Computed values

r2SCAN molecular dynamics predicts that one impact of a neutral 25 eV Kr atom on Br-terminated Si(100)-(2×1) (one Br per dimer atom) (impinging normally, impact parameters 0.93 Å (Br, 2.1 Å above the top) and 0.70 Å (Si, at the top), slab 0 K, depth below the host's uppermost atom, negative if above) (remark: one trajectory, not a mean) has a kinetic energy of the slab (at 667.9 fs) of 5.78 eV.
r2SCAN+rVV10//rev-vdW-DF2 gives SiH₃CH₃ on the Co/Si-terminated (100) surface of CoSi at an initial CO coverage of 3.4 nm⁻² (slab cell with a surface area of 1.17 nm²) (remark: the same calculation in rev-vdW-DF2 missed its lab check on clean surfaces; the slab's lower magnetic state isn't used) an adsorption energy (negative if bound) of -1.69 eV.
r2SCAN-D4/SMD//B3LYP-D4 gives Si–N bond cleavage in Si(NHSiH₃)(OH)₂-NHSiH₃ (a silicon nitride cluster model) by HF₂⁻ with NH₄⁺ in aqueous solution (3 additional explicit waters, 1 M preassociated etchant, second alternative path, associative mechanism) (remark: this method missed its lab check; ωB97M-V's Si-N barriers are far below those from measured etch rates) a Gibbs energy barrier at 25 °C (largest rise from the reactants or any minimum reached first) of 50.4 kJ/mol.
DD-PBE0 on HSE06 geometries gives Si_C-Sc_Si in 4H-SiC (4H polytype, charge 0, spin 1/2, on the quasi-cubic site of C and the quasi-cubic site of Si, about C3v symmetry, nucleus: C with 4 Si at 1.86 to 1.89 Å, 3.18 Å from the atom with the most spin, mean of 6 alike) an isotropic ¹³C hyperfine coupling a of -1.20 MHz, an axial ¹³C hyperfine coupling b (A∥ = a + 2b) of -0.20 MHz and a net spin on the atom (in its Voronoi cell) of -0.001 electrons.
rev-vdW-DF2 predicts that an ordered monolayer of the aminosilane C16H37NSi (O-H* + R-SiMe2(NMe2) → O-SiMe2R* + HNMe2, R = dodecyl) on hydroxylated monoclinic HfO₂(-111) with terminal and bridging OH densities of 2.3 and 2.3 nm⁻² respectively (1-molecule cell, 2.29 molecules/nm²) has a number of gauche bonds in the tails of 0 per cell, a mean number of bonds to the surface of 1 per molecule and a bond length from the molecule's Si to the surface's O of 1.66 Å.
ωB97X-D3(BJ) gives the reactant complex of the gas-phase reaction Ru(C2H5)Cp(CO)2 + Si(OH)(OSiH3)3 → Ru(C2H5)(OH)(CO)2 + Si(OSiH3)3(cyclo[CHCHCHCHCH]) (singlet; second reactant: a molecular model of a lone silanol; surface modeled: silica) an entropy at 298 K and 1 bar relative to the separated reactants of -206.1 J/(mol K) and a total Hirshfeld charge on the first reactant's atoms of 0.13 e.
rev-vdW-DF2 predicts that the band of the Si-O stretch of O bonded to Mo and Si (mixed with the Mo-O stretch of O bonded to Mo and Si; rock of CH3 bonded to C; one mode per cell) at the reacting site after the step O-MoCl4* + AlEt3 → O-MoEtCl3* + AlEt2Cl (earlier: MoCl5 binds at O-H and loses Cl as HCl) on Q³ α-cristobalite SiO₂(101) surface (4.9 SiOH nm⁻²) (1.6 nm² per periodic cell) (remark: the product may have lower forms) has a mean length of the stretching bonds of 1.675 Å.
ωB97M-V/SMD//B3LYP-D4 gives the cleavage of the Si–O bond by aqueous HF₂⁻ in the Si(OSiH₃)F₂-OSiH₃ cluster model of SiO₂ (1 additional explicit water molecule(s), etchant 1 mol/L, associative pathway) (remark: this method missed its lab check; with so few waters the separated reactants lie too high, so the etchant seems too reactive) an electronic energy of the product complex relative to the separated reactants of -86.0 kJ/mol.
B3LYP-D4/C-PCM with no outer waters gives the aqueous [Cd(CH₂N₅)(OH)(H₂O)₄] complex (distorted octahedral, singlet, ligand bound by 1 ring N; ligand, in any protonation state: 5-aminotetrazolate) a O-H bond length of the most positive H of 0.971 Å, a zero-point energy of 421.0 kJ/mol and a coordination number of Cd of 6.
rev-vdW-DF2 on r2SCAN+rVV10 geometries gives the reaction Si-O + HBr → Si-Br + H-O of one molecule with one Si-O bond in a-SiO₂ (1 OH per 6 Si, Si₃₆O₇₅H₆ supercell) (attack at the Si of one SiO4 unit, 1.59 Å bond taken as typical, leaving O shared by 2 Si with a bridging angle of 172°) (remark: not checked against measurements; the glass is a bond-switching model) an energy of the molecule beside the bond before it reacts (relative to the free gas and the empty glass) of 0.59 eV.
r²SCAN gives a Ga atom (bonded to 4 O; 3.01 Å from the defect) at interstitial H (charge +1; as a hydroxyl; nearest metals Ga at 2.4 Å, Ga at 2.4 Å, Ga at 2.8 Å, Ga at 3.0 Å and Ga at 3.3 Å) in am-Ga₂O₃ (remark: such values missed their lab check; a learned potential made the glass) a quadrupole coupling C_Q of ⁷¹Ga of 32.8 MHz and a field-gradient asymmetry η of 0.21.
rev-vdW-DF2 predicts that an ordered monolayer of the thiol C12H26S (R-SH → RS* + ½ H2, R = dodecyl) on bare Ti(0001) (3.85 molecules per nm², 2 per cell) (remark: r2SCAN+rVV10's magnetism here may be an artefact; without spin, though the layer may be magnetic) has a number of gauche bonds in the tails of 0 per cell, a mean number of bonds to the surface of 4 per molecule and a mean bond length from the molecule's S to the surface's Ti of 2.53 Å.
HSE06-D3(BJ)//r2SCAN+rVV10 gives the etch step (*Ge)2(*GeH)Ge• + F2(g) → (*Ge)2(*GeH)GeF + F(g) (the dangling bond taking F from F2) on Ge(100)-(2×1), with one H on each dimer atom (1.28 nm² cell) (remark: its k-points omit Γ, so the gap may be too wide) a calculated gap of the thin slab with its surface states (before the step) of 1.09 eV, a highest occupied level of the slab (before the step, relative to vacuum) of -5.11 eV and a lowest unoccupied level of the slab (before the step, relative to vacuum) of -4.02 eV.
ωB97X-D3(BJ) gives the gas-phase protolysis BBr3 + CH3SH → BBr2SCH3 + HBr a reaction entropy at 298 K and 1 bar of -11.6 J/(mol K) and a zero-point contribution to the reaction enthalpy of -2.9 kJ/mol.
RPBE//rev-vdW-DF2 predicts that the reaction NiCp(NO)* → Ni(Cp)* + NO* on Si-terminated NiSi2(111) precovered with 5.2 CH3 per nm² (1.15 nm² cell) has an energy of the transition state relative to the gas-phase reactant of 1.26 eV.
collision-limit rate theory on PBE0-D3(BJ)//ωB97X-D3(BJ) gives the gas-phase abstraction Al(CH3CH(CH3)O)(CH3)2 + Br → Al(CH3C(CH3)O)(CH3)2 + HBr (remark: no saddle was found, and the real rate may be far lower; the pair may be trapped as a complex) a log10 of an upper bound on the rate constant in cm³ molecule⁻¹ s⁻¹ (100 °C, high-pressure limit) of -9.7, a log10 of an upper bound on the rate constant in cm³ molecule⁻¹ s⁻¹ (200 °C, high-pressure limit) of -9.5, a log10 of an upper bound on the rate constant in cm³ molecule⁻¹ s⁻¹ (300 °C, high-pressure limit) of -9.5 and a log10 of an upper bound on the rate constant in cm³ molecule⁻¹ s⁻¹ (400 °C, high-pressure limit) of -9.4.